Calculated properties

| compound | theory | remark | mean electron mass [electron masses] |
|---|---|---|---|
| 2H delafossite AlCuO2 | mTASK | doubtful: differences from other cells or methods may come from unequal k-meshes, smearings or other settings | 0.73 |